[ωB97X-D3(BJ)] gaseous Ge(allyl)2⁻, doublet, rearranged, anion of: bis(allyl)germanium: closest Ge-C distance = 2.073 angstrom
[PBE0-D3(BJ)] gaseous Ge(iPrCp)2: shortest Ge–C bond distance between the central atom and a ligand = 2.315 angstrom, largest Ge-C separation between central Ge and a ligand C = 2.757 angstrom, q_IAO of the central Ge = 0.56 e, atoms-in-molecules (AIM) charge of the central Ge atom = 0.89 e
[ωB97X-D3(BJ)] gaseous GeMe2(OH)2⁺, doublet, cation of: dihydroxydimethylgermane: distance from the Ge centre to the nearest ligand C atom = 1.916 angstrom, longest Ge–C distance from the central atom to a ligand = 2.254 angstrom, distance from central Ge to ligand O = 1.724 angstrom, ∠C–Ge–C = 102 °, minimum bond angle θ(C–Ge–O) = 98 °, max. bond angle C-Ge-O = 125 °
[PBE0-D3(BJ)] gaseous GeMe3(nPr): shortest Ge–C bond distance between the central atom and a ligand = 1.954 angstrom, largest Ge-C separation between central Ge and a ligand C = 1.959 angstrom, q_IAO of the central Ge = 1.02 e, atoms-in-molecules (AIM) charge of the central Ge atom = 1.60 e